DFT results

When a S atom occupying an O lattice site (S_O) in monoclinic HfO₂ (space group P2₁/c) (on the O site with 3 Hf neighbours at a mean 2.08 Å, net spin 0 μB at charge +4 and 1 μB at charge +3, in a metastable form at charge +3) is calculated with HISS (remark: it has rearranged away from the named sites; the same atoms are lower as another defect; one charge is never the lowest (negative U); this method missed its lab check), the transition level above valence band (+4/+3) is 2.73 eV and the transition level below conduction band (+4/+3) is 3.85 eV.